First-principles data

crystal  system  method  length of the shortest adsorbate-to-surface N-Zr bond [Å]  length of the shortest adsorbate-to-surface H-Zr bond [Å]  length of the shortest adsorbate-to-surface Si-O bond [Å]  largest change in silicon-hydrogen bond length on adsorption [Å]  largest change in silicon-nitrogen bond length on adsorption [Å]  largest change in carbon-nitrogen bond length on adsorption [Å]
SiH3(NEt2) adsorbed on bare monoclinic ZrO2(-111)  molecularly adsorbed at 0.75 per nm²  r2SCAN+rVV10  2.56  2.08  1.68  0.226  0.152  0.033